First-principles data

r²SCAN gives substitutional Al on the Zr site in amorphous Ru50Zr50 (avg. over sites) (remark: a learned potential made the glass) an electrons lost by Al according to Bader charge analysis of 1.24 e, an atomic volume of Al from Bader analysis of 10.2 Å3, a local magnetic moment of Al of 0.0 μB and a distance between Al and the closest atom of 2.60 Å.

r2SCAN on r2SCAN+rVV10 geometries gives a surface Al atom (bonded to 3 O, and to Cl of the adsorbate; 0.4 Å above the adsorbate-free surface's top heavy atom; one of 2 alike) beside the adsorbed product of the step HfCl4 → HfCl3* + Cl* on bare α-Al2O3(0001) (coverage 0.73 per nm²) (remark: the product may have lower forms) a Bader charge on Al in the ground state of 2.47 e, an atoms-in-molecules (AIM) charge on Al with the core vacancy present and its charge counted of 2.87 e and a CLS_max − CLS_min for Al 2p3/2 over like atoms (initial state) of 0.13 eV.